Calculations on gaseous InCl2(SMe) (name: dichloro(methanethiolato)indium) with G0W0@ωB97X-D3(BJ)//ωB97X-D3(BJ) (remark: not checked against measurements) yield a vertical ionization energy from occupied level 14 (counted from the HOMO, degenerate levels as one) of 26.2 eV.

Calculations on gaseous InCl2(OEt) (name: dichloro(ethoxo)indium) with G0W0@ωB97X-D3(BJ)//ωB97X-D3(BJ) (remark: not checked against measurements) yield a vertical ionization energy from occupied level 14 (counted from the HOMO, degenerate levels as one) of 24.4 eV, a vertical ionization energy from occupied level 15 (counted from the HOMO, degenerate levels as one) of 26.0 eV, a vertical ionization energy from occupied level 16 (counted from the HOMO, degenerate levels as one) of 26.3 eV, a vertical ionization energy from occupied level 17 (counted from the HOMO, degenerate levels as one) of 26.4 eV and a vertical ionization energy from occupied level 18 (counted from the HOMO, degenerate levels as one) of 30.6 eV.

With G0W0@ωB97X-D3(BJ)//ωB97X-D3(BJ), we obtain for gaseous AlCl2(StBu) (name: (tert-butanethiolato)dichloroaluminium) (remark: not checked against measurements) a vertical ionization energy from occupied level 14 (counted from the HOMO, degenerate levels as one) of 16.0 eV, a vertical ionization energy from occupied level 15 (counted from the HOMO, degenerate levels as one) of 18.3 eV, a vertical ionization energy from occupied level 16 (counted from the HOMO, degenerate levels as one) of 21.9 eV, a vertical ionization energy from occupied level 17 (counted from the HOMO, degenerate levels as one) of 22.7 eV, a vertical ionization energy from occupied level 18 (counted from the HOMO, degenerate levels as one) of 25.1 eV and a vertical ionization energy from occupied level 19 (counted from the HOMO, degenerate levels as one) of 26.2 eV.

Calculations on gaseous GaCl2(NC4H8) (name: dichloro(pyrrolidino)gallium) with G0W0@ωB97X-D3(BJ)//ωB97X-D3(BJ) (remark: not checked against measurements) yield a vertical ionization energy from occupied level 14 (counted from the HOMO, degenerate levels as one) of 16.6 eV, a vertical ionization energy from occupied level 15 (counted from the HOMO, degenerate levels as one) of 17.3 eV, a vertical ionization energy from occupied level 16 (counted from the HOMO, degenerate levels as one) of 19.5 eV, a vertical ionization energy from occupied level 17 (counted from the HOMO, degenerate levels as one) of 19.6 eV, a vertical ionization energy from occupied level 18 (counted from the HOMO, degenerate levels as one) of 23.5 eV and a vertical ionization energy from occupied level 19 (counted from the HOMO, degenerate levels as one) of 24.0 eV.

With G0W0@ωB97X-D3(BJ)//ωB97X-D3(BJ), we obtain for gaseous AlMe2(OPh) (name: dimethyl(phenoxo)aluminium) (remark: not checked against measurements) a vertical ionization energy from occupied level 14 (counted from the HOMO, degenerate levels as one) of 15.4 eV, a vertical ionization energy from occupied level 15 (counted from the HOMO, degenerate levels as one) of 16.3 eV, a vertical ionization energy from occupied level 16 (counted from the HOMO, degenerate levels as one) of 17.4 eV, a vertical ionization energy from occupied level 17 (counted from the HOMO, degenerate levels as one) of 19.3 eV, a vertical ionization energy from occupied level 18 (counted from the HOMO, degenerate levels as one) of 19.7 eV and a vertical ionization energy from occupied level 19 (counted from the HOMO, degenerate levels as one) of 22.1 eV.

With G0W0@ωB97X-D3(BJ)//ωB97X-D3(BJ), we obtain for gaseous Al(acac)3 (name: tris(acetylacetonato)aluminium) (remark: not checked against measurements) a vertical ionization energy from occupied level 14 (counted from the HOMO, degenerate levels as one) of 14.8 eV, a vertical ionization energy from occupied level 15 (counted from the HOMO, degenerate levels as one) of 15.1 eV, a vertical ionization energy from occupied level 16 (counted from the HOMO, degenerate levels as one) of 15.9 eV, a vertical ionization energy from occupied level 17 (counted from the HOMO, degenerate levels as one) of 16.2 eV, a vertical ionization energy from occupied level 18 (counted from the HOMO, degenerate levels as one) of 16.8 eV and a vertical ionization energy from occupied level 19 (counted from the HOMO, degenerate levels as one) of 17.3 eV.

Calculations on gaseous Zn(OH)(iPr-amd) (name: (N,N'-diisopropylacetamidinato)(hydroxo)zinc) with G0W0@ωB97X-D3(BJ)//ωB97X-D3(BJ) (remark: not checked against measurements) yield a vertical ionization energy from occupied level 14 (counted from the HOMO, degenerate levels as one) of 14.8 eV, a vertical ionization energy from occupied level 15 (counted from the HOMO, degenerate levels as one) of 15.3 eV, a vertical ionization energy from occupied level 16 (counted from the HOMO, degenerate levels as one) of 15.5 eV, a vertical ionization energy from occupied level 17 (counted from the HOMO, degenerate levels as one) of 15.8 eV, a vertical ionization energy from occupied level 18 (counted from the HOMO, degenerate levels as one) of 16.2 eV and a vertical ionization energy from occupied level 19 (counted from the HOMO, degenerate levels as one) of 16.2 eV.

Calculations on gaseous Al(Me-amd) (name: (N,N'-dimethylacetamidinato)aluminium) with G0W0@ωB97X-D3(BJ)//ωB97X-D3(BJ) (remark: not checked against measurements) yield a vertical ionization energy from occupied level 14 (counted from the HOMO, degenerate levels as one) of 21.4 eV, a vertical ionization energy from occupied level 15 (counted from the HOMO, degenerate levels as one) of 23.3 eV, a vertical ionization energy from occupied level 16 (counted from the HOMO, degenerate levels as one) of 24.1 eV, a vertical ionization energy from occupied level 17 (counted from the HOMO, degenerate levels as one) of 26.7 eV and a vertical ionization energy from occupied level 18 (counted from the HOMO, degenerate levels as one) of 29.5 eV.

Calculations on gaseous AlF3(SMe2) (name: (dimethyl sulfide)trifluoroaluminium) with G0W0@ωB97X-D3(BJ)//ωB97X-D3(BJ) (remark: not checked against measurements) yield a vertical ionization energy from occupied level 14 (counted from the HOMO, degenerate levels as one) of 21.2 eV, a vertical ionization energy from occupied level 15 (counted from the HOMO, degenerate levels as one) of 24.2 eV, a vertical ionization energy from occupied level 16 (counted from the HOMO, degenerate levels as one) of 26.6 eV and a vertical ionization energy from occupied level 17 (counted from the HOMO, degenerate levels as one) of 35.6 eV.